[PET-OMAD-S (machine-learned potential)] Au3Cu3Sn5Bi (P3m1): cell volume per atom = 20.8 Å³/atom
[PET-OMat-S (machine-learned potential)] HfVO4 (Cm): cell volume per atom = 13.6 Å³/atom
[SevenNet-l3i5 (machine-learned potential)] AuCuV2Se4 (P-6m2), at 5 GPa: cell volume per atom = 17.9 Å³/atom
[r2SCAN meta-GGA] InH2F (P4/mmm), [001] axis strained uniaxially by -0.75%: cell volume per atom = 15.0 Å³/atom
[DFT (PBE)] NbWMo (P3m1), at 2 GPa: cell volume per atom = 16.4 Å³/atom
[DFT (PBEsol)] Ti3VO8 (C2/m), -1.5% biaxial strain parallel to (100): cell volume per atom = 10.1 Å³/atom
[DFT (PBEsol)] Y2Sc3Al2N7 (R3m), +0.5% biaxial strain parallel to (0001): cell volume per atom = 11.3 Å³/atom
[DFT (PBE)] ScInO3 (R32): cell volume per atom = 12.6 Å³/atom